Computed values

We ran r²SCAN on an Oᵢ-Hᵢ pair in bixbyite In₂O₃ in Ia3̄ (ground-state structure at each charge state q) (remark: the pair may not be bound; not checked against measurements) and found that its relaxation volume of the defect with charge +2, electron chemical potential at the VBM is 13.8 Å^3 and its ΔV_rel (q = +2, E_F = E_C) is 24.6 Å^3. We ran PBEsol on HSE06 geometries on C_O in m-ZrO₂ (charge +1, spin 1/2, on the O site with 3 Zr at a mean 2.09 Å, about C1 symmetry, nucleus: O with 4 Zr at 2.16 to 2.29 Å, 2.65 Å from the atom with the most spin) (remark: this charge is never the stable one) and found that its isotropic ¹⁷O HFCC is -8.18 MHz, its anisotropic ¹⁷O hyperfine coupling constant b (A∥ = a + 2b) is -4.70 MHz, its eQV_zz/h at the ¹⁷O nucleus is -1.00 MHz and its net spin within the atom's Voronoi cell is 0.030 electrons. When Sc on Ir's site at the coherent twin boundary on (111) in Ir in Fm-3m is calculated with r²SCAN (remark: not checked against measurements; the reference site may not be converged), the segregation energy at the site closest to the fault plane (negative = bound) is -0.124 eV and the segregation energy at the lowest-energy site near the fault (negative = bound) is -0.181 eV. We ran r²SCAN+rVV10 on parallel-stacked bilayer WSe₂ in AbA BcB registry (P_⊥ = 0.5 GPa, sites bottom → top, anions uppercase) (remark: not checked against measurements) and found that its net number of electrons transferred per unit area from the lower layer to the upper layer is 1.63 ×10¹² cm⁻². We ran r²SCAN+rVV10 on the removal of one surface atom as SiF4(g) on restructured a-SiO₂ with F after adsorption of 0.7 HF molecules per nm² (A = 1.45 nm² per surface cell) (remark: not checked against measurements; a rebuilt layer, which a real surface needn't reach; an upper bound; one patch of a glass that a learned potential made) and found that its lowest removal energy found among the sites, with any ligands supplied by the surface is 6.44 eV. When antipolar orthorhombic (Pbca) ZrO₂ doped with 6.25 cat.% Ce (polar-phase (001) in-plane lattice, ε_∥ = 0%, this phase in its lowest-energy epitaxial orientation, single quasirandom Zr₃₀Ce₂O₆₄ supercell) is calculated with LDA (remark: not checked against measurements), the energy referenced to the polar Pca21 film is -8.6 meV per formula unit. We ran GGA-PBEsol on the P21/c monoclinic phase of Hf₀.₅Zr₀.₅O₂ with La dopants on 6.25% of cation sites and Ta co-dopants on 6.25% (polar-phase (001) in-plane lattice, ε_∥ = -2%, this phase in its lowest-energy epitaxial orientation, single quasirandom Hf₁₄Zr₁₄La₂Ta₂O₆₄ supercell) (remark: not checked against measurements) and found that its ε_r^S (static, mean) is 20.2, its static ε_zz at fixed strain, z along the film normal, the long axis along z and the twofold axis normal to z is 16.8, its average high-frequency dielectric constant ε_∞ is 5.19, its smallest principal value of ε_r^S (static) is 16.6, its second-largest principal static permittivity at constant strain is 20.9 and its largest principal low-frequency dielectric constant, clamped (fixed strain) is 23.1. When the gas-phase reaction CrCp2 + HF → CrCpF + CpH is calculated with transition-state theory on ωB97M(2)//PBE0-D3(BJ) (remark: not checked against measurements; a ground state's spin is unsure; the products need a change of spin; the barrier from the reactants' complex may be much higher), the lg(k′/s⁻¹) at 200 °C and 100 Pa coreactant partial pressure, pseudo-first-order is -10.4, the lg(k′/s⁻¹) at 300 °C and 100 Pa coreactant partial pressure, pseudo-first-order is -8.0 and the lg(k′/s⁻¹) at 400 °C and 100 Pa coreactant partial pressure, pseudo-first-order is -6.3. We ran HSE on a Si dangling bond (backed by two Si and one O) with P in place of the Si near the interface of Al2O3 on Si(001) (0.6 Å deep in Si, interface 1, top Al₂O₃/Si(001) interface) (remark: one site in one model; this method missed its lab check) and found that its isotropic P3̄1 hyperfine parameter of the atom with the largest spin population, charge +1 is 503.7 MHz. We ran HSE on a Hᵢ-Hᵢ pair in rutile TiO₂ (charge 0, spin 1, about C1 symmetry, nucleus: O with 3 Ti at 1.87 to 2.02 Å, 2.02 Å from the atom with the most spin, mean of 2 alike) (remark: the sign means little, as η is near 1) and found that its eQV_zz/h at the ¹⁷O nucleus is 1.29 MHz and its asymmetry parameter η is 0.97. We ran HSE on N_O in amorphous In-Ga-Zn-O (In:Ga:Zn = 1:4:1) (at an O site with original Ga–O bond lengths of 1.81, 1.93 and 1.94 Å) (remark: a learned potential made the glass; not checked against measurements, and a related check on crystals missed; a single hole may be bound too weakly; one site in one model) and found that its donor ionization energy (1+/0) is 1.07 eV and its (1+/0) level relative to the valence band maximum is 2.13 eV. We ran LDA on r²SCAN+rVV10 geometries on wurtzite AlN with Ga replacing Al at the 180° domain wall on (213̄0) (kinked IDB*, kink spacing 2½ cells, migrating by kink motion, charge state 0, one defect per 123 Å² of wall) (remark: not checked against measurements) and found that its domain-wall step barrier through the defect, easier direction is 1.441 eV, its energy barrier for the domain wall to step through the defect in the harder direction is 1.441 eV, its highest overall energy barrier for domain-wall motion past the defect in the easier direction is 1.557 eV, its largest overall uphill energy for the domain wall to get past the defect, harder of the two directions is 1.557 eV and its clean-wall barrier for an equal wall area is 1.448 eV. We ran r²SCAN+rVV10 on a full inhibitor layer of hexanethiol (bound by HexSH → C6H13S* + ½ H2) on clean Ru(0001) surface (surface cell area 1.57 nm², 5.7 molecules nm⁻²) and found that its work function φ is 2.72 eV. When an In atom (neighbours O at 2.04, 2.13, 2.14, 2.18 and 2.30 Å; nearest metal Zn at 3.14 Å; 3.21 Å from the defect) at interstitial H (charge +1; as a hydroxyl; nearest metals Zn at 2.5 Å, Zn at 2.6 Å, Zn at 2.6 Å, In at 2.7 Å and In at 3.2 Å) in amorphous InGaZnO₄ with a low mass density of 5.24 g cm⁻³ is calculated with r²SCAN (remark: such values missed their lab check, which had only other elements; a learned potential made the glass; includes a lasting rearrangement of the glass), the ¹¹⁵In quadrupolar coupling constant C_Q is 147 MHz and the electric field gradient asymmetry parameter is 0.78. We ran PBE0-D3(BJ)//ωB97X-D3(BJ) on gaseous P2H4 (name: diphosphane) (remark: not checked against measurements) and found that its adiabatic ionization energy is 8.63 eV. When the P21/c monoclinic phase of HfO₂ with Al dopants on 3.12% of cation sites and V co-dopants on 3.12% (zero pressure, one Hf₃₀AlVO₆₄ SQS) is calculated with GGA-PBEsol, the ε_r^S (static, mean) is 20.8, the smallest principal value of ε_r^S (static) is 15.8, the second-largest principal static permittivity at constant strain is 21.2 and the largest principal low-frequency dielectric constant, clamped (fixed strain) is 25.4.